DFT results

## pristine Ru(0001), surface Ru atom (bonded to 9 Ru, and to Hf and Br of the adsorbate; level with the adsorbate-free surface's top heavy atom; one of 4 alike) beside intact adsorbed HfBr4, adsorbed at an areal density of 0.99/nm²
r2SCAN on r2SCAN+rVV10 geometries results
ground-state QTAIM charge of Ru: -0.17 e
final-state Bader charge of Ru, including the core-hole charge: -0.42 e
range (max − min) of Ru 3d5/2 shifts over like atoms in the initial-state approximation: 0.19 eV

## RuAl in Pm-3m, Ru_Al at the (112) APB, fault vector 1/2[11-1], slid laterally off the ideal configuration
r2SCAN results
Bader charge of Ru at the site nearest the fault plane: -0.88 e
dNN(Ru), site closest to fault plane: 2.552 Å
QTAIM charge of Ru at a site remote from the fault: 0.07 e
shortest interatomic distance to Ru at a site far from the fault: 2.589 Å
V_rel (far from the fault): 2.4 Å³